Computed values

1. NiCu (space group P-6m2): MACE-MPA-0 (machine-learned potential) energy relative to the CuPt type structure 10.63 meV/atom